| formula | case | theory | remark | result |
|---|---|---|---|---|
| half-Heusler TiCoSb(110) slab | film thickness 8.3 Å | r2SCAN meta-GGA | - | electron affinity 4.08 eV |
| Mo3TeSe5 | 2D slab | DFT (PBE) | doubtful: the cell and its end members may not have kept one structure | energy of mixing from MoTe2 and MoSe2 as such sheets 5.993 meV/atom |